Simulation summary

* amorphous In-Ga-Zn oxide (In:Ga:Zn = 5:1:3), O atom (bonded to 3 In at 2.14 to 2.18 Å), defect-free, quenched sample 6: HSE06 on r2SCAN geometries (remark: such values missed their lab check; a learned potential made the glass) ¹⁷O C_Q 4.51 MHz